DFT results

Crystal	Space group	Case	Theory	Remark	Computed VBM–CBM gap [eV]
trigonal ordered WS<sub>0.5</sub>Se<sub>1.5</sub>	P3m1	biaxial ε<sub>∥</sub> = +1.5%, (0001) plane	GW (G0W0@PBE)	doubtful	1.25